Calculated properties

| crystal | case | method | remark | result |
|---|---|---|---|---|
| unsupported (-111) nanosheet comprising 5 cationic layers of m-Hf0.5Zr0.5O2 (P21/c) | ordering: alternating Hf/Zr planes, surface substitution: O → 2 Cl, substitutions per face per cell: 1, cell area: 44 Å² | r2SCAN+rVV10 | not checked against measurements | CN_eff (cation layer 1 from the higher-E_vac side) 6.4; CN_eff (cation layer 2 from the higher-E_vac side) 6.8; CN_eff (cation layer 3 from the higher-E_vac side) 6.7; CN_eff (cation layer 4 from the higher-E_vac side) 6.8; CN_eff (cation layer 5 from the higher-E_vac side) 6.4 |
| unsupported 8-cation-layer HfO2 (110) slab cleaved from the cubic Fm-3m phase | without adsorbed species | r2SCAN+rVV10 | not checked against measurements; the film left that phase as it relaxed, and what it became depends on the search | effective coordination number (ECN) in cation layer 1 from the surface, top and bottom averaged 5.7; effective coordination number (ECN) in cation layer 2 from the surface, top and bottom averaged 6.7; effective coordination number (ECN) in cation layer 3 from the surface, top and bottom averaged 6.3; effective coordination number (ECN) in cation layer 4 from the surface, top and bottom averaged 6.7 |
| a free-standing (111) film of 5 cation layers cut from polar orthorhombic (Pca21) ZrO2 | polar axis c, with 1 × (F⁻ added on the positive face and O replaced by F on the negative face) per 46 Å² cell | r2SCAN+rVV10 | not checked against measurements | ECN of cation layer 1 from the P+ surface 5.8; ECN of cation layer 2 from the P+ surface 6.7; ECN of cation layer 3 from the P+ surface 6.8; ECN of cation layer 4 from the P+ surface 6.7; ECN of cation layer 5 from the P+ surface 5.8 |